DFT results

| Crystal | Symmetry | System | Theory | Remark | Result |
|---|---|---|---|---|---|
| CdAl2SnO6 | P-6m2 | - | r2SCAN+rVV10 | - | density of states within about 0.2 eV of the Fermi level 0.099 states/eV per atom |
| orthorhombic ordered Mg0.5Hg0.5Se0.5Te0.5 | Pmm2 | at the lattice parameters of MgMnSeTe | MS2 | - | electron effective mass 0.11 electron masses |
| inverse spinel magnesium gallate | Imma | - | DFT (PBE) | doubtful: the differences between the cells may be largely numerical noise or rounding | hole mass (harmonic mean over directions) 0.856 m_e |
| BiScSb2Te6 | - | 2D sheet | HSE06 hybrid DFT | doubtful | ionization energy 5.73 eV |
| trigonal Zn2NCl | P3m1 | - | PET-OMat-S (machine-learned potential) | without LO-TO splitting | highest zone-center phonon 589 cm⁻¹ |
| VPBr | - | 2D sheet, biaxial strain ε_∥ = -1% | DFT (PBE) | doubtful | magnetic moment 0.15 μB per atom |
| rhombohedral Zr2CN | R-3m | - | RPBE | - | volume 12.8 Å³ per atom |
| seifertite (silica) | Pbcn | - | DFT (PBEsol) | - | highest zone-centre vibration of the computed cell 903.3 cm⁻¹ |